compound	symmetry	system	expt.	functional	result
ReTeS	F-43m	-	-	r2SCAN meta-GGA	ρ 8.83 g/cc; cohesive energy of the solid 4.70 eV per atom
Os<sub>2</sub>CaSi<sub>2</sub>	I4/mmm	-	-	DFT (PBE)	ρ 9.20 g/cc; signed distance to the hull of all other phases (positive above) -150 meV atom⁻¹; cohesive energy of the solid 6.08 eV per atom; total density of states (TDOS) at E<sub>F</sub> 0.49 per eV per atom
Tl<sub>8</sub>CoO	C2/m	-	-	r2SCAN meta-GGA	ρ 10.99 g/cc; signed distance to the hull of all other phases (positive above) 77 meV atom⁻¹; cohesive energy of the solid 2.59 eV per atom; total density of states (TDOS) at E<sub>F</sub> 0.41 per eV per atom
SnCdTl<sub>2</sub>Se<sub>4</sub>	I-42m	-	density = 7.144 g/cm³ (α, tetragonal, from X-ray lattice parameters)	r2SCAN+rVV10	ρ 7.12 g/cc; signed distance to the hull of all other phases (positive above) -20 meV atom⁻¹; cohesive energy of the solid 3.10 eV per atom
Dy2Pd4PbBi	P4/mmm	-	-	r2SCAN meta-GGA	ρ 12.01 g/cc; signed distance to the hull of all other phases (positive above) 98 meV atom⁻¹; total density of states (TDOS) at E<sub>F</sub> 0.41 per eV per atom
SbTeI	C2/m	-	SbTeI (orthorhombic): density = 5.96 g/cm³ (X-ray density)	r2SCAN+D3	ρ 5.81 g/cc; signed distance to the hull of all other phases (positive above) -24 meV atom⁻¹
Mg2Ta2Ru3Pt	Pn-3m	-	-	DFT (PBE)	ρ 12.13 g/cc; cohesive energy of the solid 6.09 eV per atom; total density of states (TDOS) at E<sub>F</sub> 0.27 per eV per atom
Zn<sub>2</sub>BeP<sub>2</sub>	P4<sub>2</sub>/nmc	-	-	r2SCAN meta-GGA	ρ 4.06 g/cc; signed distance to the hull of all other phases (positive above) 30 meV atom⁻¹; cohesive energy of the solid 2.97 eV per atom
Ga<sub>2</sub>Hf<sub>3</sub>	P4/mbm	-	-	r2SCAN meta-GGA	ρ 11.73 g/cc; signed distance to the hull of all other phases (positive above) 15 meV atom⁻¹; cohesive energy of the solid 5.47 eV per atom; total density of states (TDOS) at E<sub>F</sub> 0.91 per eV per atom
KLaFeO3Br	P4/nmm	-	-	r2SCAN+U+rVV10	ρ 4.80 g/cc; signed distance to the hull of all other phases (positive above) 231 meV atom⁻¹
SnCaBa	P-62m	-	-	r2SCAN meta-GGA	ρ 4.28 g/cc; cohesive energy of the solid 3.24 eV per atom; total density of states (TDOS) at E<sub>F</sub> 0.013 per eV per atom
TiBaF<sub>5</sub>	Imma	-	-	r2SCAN+U	ρ 4.20 g/cc
AgLiF<sub>6</sub>	Fm-3m	-	-	DFT (PBE)	ρ 3.00 g/cc; signed distance to the hull of all other phases (positive above) 31 meV atom⁻¹; cohesive energy of the solid 2.66 eV per atom
Cr<sub>3</sub>F<sub>7</sub>	P-1	-	-	r2SCAN+U	ρ 3.73 g/cc
Lu<sub>3</sub>O<sub>4</sub>F	R-3m	-	-	DFT (PBE)	ρ 9.26 g/cc; signed distance to the hull of all other phases (positive above) 140 meV atom⁻¹; cohesive energy of the solid 6.75 eV per atom
Li2GaCrO4	P2/c	-	-	r2SCAN+U	ρ 4.72 g/cc; signed distance to the hull of all other phases (positive above) 22 meV atom⁻¹
Bi<sub>2</sub>S<sub>3</sub>	Pnma	-	density = 6.78 g/cm³ (bismuthinite, natural mineral)	r2SCAN+D4	ρ 7.12 g/cc
InOBr	Pmmn	-	-	rev-vdW-DF2	ρ 5.37 g/cc; signed distance to the hull of all other phases (positive above) -1 meV atom⁻¹
MoVLiCl<sub>6</sub>	P312	-	-	r2SCAN+U	ρ 2.94 g/cc; signed distance to the hull of all other phases (positive above) 42 meV atom⁻¹
Bi<sub>2</sub>Se<sub>3</sub>	R-3c	spin-paired calculation	Bi2Se3 (R-3m): cohesive energy = 2.62 eV per atom (heats of formation); Bi2Se3 (tetradymite, R-3m): density = 7.51 g/cm³	r2SCAN+rVV10	ρ 7.03 g/cc; cohesive energy of the solid 3.00 eV per atom
Li3Fe4S7	R3	-	-	r2SCAN meta-GGA	ρ 2.84 g/cc; cohesive energy of the solid 4.00 eV per atom
Nb<sub>5</sub>B<sub>2</sub>P	I4/mcm	-	-	r2SCAN meta-GGA	ρ 7.63 g/cc; signed distance to the hull of all other phases (positive above) 423 meV atom⁻¹; cohesive energy of the solid 6.42 eV per atom; total density of states (TDOS) at E<sub>F</sub> 0.62 per eV per atom
SiH<sub>2</sub>	Cmcm	-	-	DFT (PBE)	ρ 0.81 g/cc; signed distance to the hull of all other phases (positive above) 32 meV atom⁻¹; cohesive energy of the solid 3.00 eV per atom
SnMnK<sub>2</sub>P	P-42m	-	-	r2SCAN meta-GGA	ρ 3.29 g/cc; signed distance to the hull of all other phases (positive above) 107 meV atom⁻¹; cohesive energy of the solid 2.78 eV per atom